When SrCaIrAl (R3m) is calculated with r²SCAN+rVV10, the number of 5d electrons per iridium atom in filled states is 8.5, the E_F-referenced center of mass of the occupied Ir 5d partial DOS is -2.55 eV, the number of 3p electrons per aluminum atom in filled states is 2.4 and the E_F-referenced center of mass of the occupied Al 3p partial DOS is -2.91 eV.
When KNaNdTaO5 (P4/nmm) is calculated with r²SCAN, the number of 2p electrons per oxygen atom in filled states is 5.0 and the normalized first moment of the occupied O 2p projected density of states about the VBM is -1.97 eV.
We ran r²SCAN on Ag5Au6Ga (Immm) and found that its number of 4p electrons per gallium atom in filled states is 2.5 and its E_F-referenced center of mass of the occupied Ga 4p partial DOS is -4.21 eV.
When Sr3NiInO6 (P21/c) is calculated with r²SCAN+U, the number of 3d electrons per nickel atom in filled states is 8.1, the normalized first moment of the occupied Ni 3d projected density of states about the VBM is -3.43 eV, the number of 5s electrons per indium atom in filled states is 0.6, the normalized first moment of the occupied In 5s projected density of states about the VBM is -5.17 eV, the number of 5p electrons per indium atom in filled states is 0.7 and the normalized first moment of the occupied In 5p projected density of states about the VBM is -3.14 eV.
We ran r²SCAN+rVV10 on K3Pa2PuSe6 (C2/m) and found that its number of 5f electrons per plutonium atom in filled states is 5.6, its normalized first moment of the occupied Pu 5f projected density of states about the VBM is -0.71 eV, its number of 4p electrons per selenium atom in filled states is 4.6 and its normalized first moment of the occupied Se 4p projected density of states about the VBM is -3.66 eV.
We ran r²SCAN on Y2IrAuIn4 (Amm2) and found that its number of 4d electrons per yttrium atom in filled states is 2.0, its E_F-referenced center of mass of the occupied Y 4d partial DOS is -2.35 eV, its number of 5d electrons per iridium atom in filled states is 8.1, its E_F-referenced center of mass of the occupied Ir 5d partial DOS is -2.36 eV, its number of 5d electrons per gold atom in filled states is 9.5 and its E_F-referenced center of mass of the occupied Au 5d partial DOS is -5.35 eV.
We ran r²SCAN on Ra2ZnTeO6 (Fm-3m) and found that its number of 3d electrons per zinc atom in filled states is 10, its normalized first moment of the occupied Zn 3d projected density of states about the VBM is -4.91 eV, its number of 5s electrons per tellurium atom in filled states is 0.7, its normalized first moment of the occupied Te 5s projected density of states about the VBM is -9.30 eV, its number of 5p electrons per tellurium atom in filled states is 1.3 and its normalized first moment of the occupied Te 5p projected density of states about the VBM is -4.98 eV.
We ran r²SCAN+U on Ba2ZnNpO6 (Fm-3m) and found that its number of 5f electrons per neptunium atom in filled states is 3.6, its normalized first moment of the occupied Np 5f projected density of states about the VBM is -1.57 eV, its number of 2p electrons per oxygen atom in filled states is 4.9 and its normalized first moment of the occupied O 2p projected density of states about the VBM is -2.18 eV.